First-principles data

zinc-blende aluminum antimonide | DFT (r2SCAN) | lattice constant a 6.184 Å | density 4.179 g/cm³ | mean distance to the nearest neighbour 2.678 Å | mean distance from Al to its 4 nearest neighbours 2.678 Å [observed: a = 6.134 Å (zincblende, 300 K), density 4.26 g/cm³ (300 K)]